PdPt3Ge4 [Pm]
functional: r2SCAN meta-GGA
mean Bader atomic volume of palladium: 16.6 Å^3
mean Bader atomic volume of platinum: 19.3 Å^3
mean Bader atomic volume of germanium: 14.1 Å^3

RbLiTlCl3 [P21/m]
functional: r2SCAN+SOC
spin splitting ΔEVB: 0.00 meV
α (VB spin splitting): 0.00 eV Å
spin-splitting energy ΔE (CB): 0.00 meV
spin-splitting strength α in the conduction band: 0.00 eV Å

MgAu6Ge [I4/mmm]
functional: r2SCAN meta-GGA
average QTAIM charge of Mg: 1.65 e
average QTAIM charge of Au: -0.36 e
average QTAIM charge of Ge: 0.49 e

Sr2SnSi [Amm2]
functional: r2SCAN meta-GGA
unscreened Drude plasma energy: 2.38 eV
smallest eigenvalue of the unscreened plasma frequency tensor: 1.58 eV
energy of the lowest-lying plasmon: 11.64 eV
solar absorptance αs (opaque): 62 %
luminous transmittance of a 10 nm thick film: 27 %
bandwidth of hyperbolic dispersion: 0.00 eV

Sr3Cu2FeO9 [P-3m1]
functional: r2SCAN meta-GGA
largest local spin moment inside an integration sphere: 2.43 μB

Ba2Pt4SnSb3 [P-4m2]
functional: r2SCAN meta-GGA
volume-normalised absorption cross-section of a small spherical particle in water over 400–700 nm: 24 μm²/μm³
volume-normalised absorption cross-section of a small spherical particle in water over 700–1350 nm: 7.8 μm²/μm³

Pd3Pt2In4 [C2/m]
functional: r2SCAN meta-GGA
dNN(Pd–In): 2.69 Å
dNN(Pt–In): 2.77 Å

C34H32CoN6O6 [P-1]
functional: r2SCAN+rVV10
dNN(H–O): 0.99 Å
dNN(H–C): 1.08 Å
dNN(C–O): 1.25 Å
NN N–N separation: 1.26 Å
dNN(N–C): 1.34 Å
NN C–C separation: 1.38 Å

La5Ag4In [P4/mmm]
functional: r2SCAN meta-GGA
formation energy per atom: -0.34 eV per atom

SrSn2I6 [C2/m]
functional: r2SCAN+rVV10
elastic tensor component C44: 6.7 GPa
elastic tensor component C55: 6.6 GPa
elastic tensor component C66: 6.9 GPa
elastic tensor component C15: 1.9 GPa
elastic tensor component C25: 0.6 GPa
elastic tensor component C35: 2.3 GPa

BaMnPtO6 [P312]
functional: r2SCAN meta-GGA
bulk-to-shear modulus ratio: 2.58
longitudinal sound velocity vL: 4.96 km s⁻¹
shear sound velocity: 2.51 km s⁻¹
mean sound velocity vm: 2.81 km s⁻¹
TD: 344 K
minimum phonon thermal conductivity: 0.94 W/m-K

Ba3V2Se8 [R-3m]
functional: HSE06 hybrid DFT
theoretical E_gap: 1.51 eV